Computed values

niobium nitride Nb₄N₅ in I4/m, tetragonal, biaxial ε∥ = -1.6%, (001) plane; r²SCAN; strain perpendicular to the (001) plane: 0.706 %
intermetallic MnRh₂Al₃ in P4/mmm, tetragonal, biaxial ε∥ = -1.5%, (001) plane; r²SCAN; strain perpendicular to the (001) plane: 1.710 %
Sc6CuAuIn4 in I4/mmm, +1.5% biaxial strain in the (001) plane; r²SCAN; strain perpendicular to the (001) plane: -2.126 %
ordered In₀.₅Al₀.₅P in I4̄2d, tetragonal, biaxial ε∥ = +3%, (001) plane; HSE; strain perpendicular to the (001) plane: -3.177 %
ordered Sn₀.₂₅Si₀.₂₅Ge₀.₅ in P4̄m2, tetragonal, biaxial ε∥ = -1.5%, (001) plane; r²SCAN; strain perpendicular to the (001) plane: 1.123 %
CuInSiS₄ in I4̄, tetragonal, biaxial ε∥ = -0.5%, (001) plane; r²SCAN; strain perpendicular to the (001) plane: 0.600 %
Mg4Zn3O7 in I4/mmm, -3% biaxial strain in the (001) plane; r²SCAN; strain perpendicular to the (001) plane: 2.867 %
niobium nitride in I4₁md, tetragonal, biaxial ε∥ = -1.2%, (001) plane; r²SCAN; strain perpendicular to the (001) plane: 0.557 %
W₂OF₈ in C2/m, monoclinic, biaxial ε∥ = +1.2%, (001) plane; r²SCAN+rVV10; strain perpendicular to the (001) plane: -0.261 %
ordered Mg₀.₅Zn₀.₅S in P4̄m2, tetragonal, biaxial ε∥ = -1%, (001) plane; r²SCAN; strain perpendicular to the (001) plane: 1.280 %
ordered Sn₀.₅Ge₀.₅O₂ in I4̄m2, tetragonal, biaxial ε∥ = +1%, (001) plane; r²SCAN; strain perpendicular to the (001) plane: -1.026 %
ZnSnP2 in P-4m2, +0.8% biaxial strain in the (001) plane; r²SCAN; strain perpendicular to the (001) plane: -0.789 %
tetragonal strontium hafnate, biaxial ε∥ = +2%, (001) plane; r²SCAN; strain perpendicular to the (001) plane: -0.938 %
ordered PbS₀.₂₅Se₀.₅Te₀.₂₅ in P4/mmm, tetragonal, biaxial ε∥ = +1%, (001) plane; r²SCAN; strain perpendicular to the (001) plane: -0.167 %
K₂TeBr₄I₂ in I4/m, tetragonal, biaxial ε∥ = -1.5%, (001) plane; r²SCAN; strain perpendicular to the (001) plane: 1.169 %
calcium tin selenide Ca₃SnSe₄ in P4/mmm, tetragonal, biaxial ε∥ = -1.6%, (001) plane; HSE; strain perpendicular to the (001) plane: 0.525 %